Calculated properties

compound  case  theory  remark  ¹⁷O quadrupole coupling constant (C_Q) [MHz]
low-density amorphous structure of InGaZnO4 at 5.24 grams per cubic centimetre  O atom (bonded to 2 In, 1 Ga and 1 Zn; 2.60 Å from the defect) at an O vacancy holding two H (charge 0; as two H on metals; the missing O was bonded to 2 In and 2 Zn; nearest metals Zn at 2.1 Å, In at 2.2 Å, Zn at 2.6 Å, In at 3.2 Å and Ga at 3.4 Å)  HSE06 on r2SCAN geometries  such values missed their lab check; a learned potential made the glass; includes a lasting rearrangement of the glass  -1.30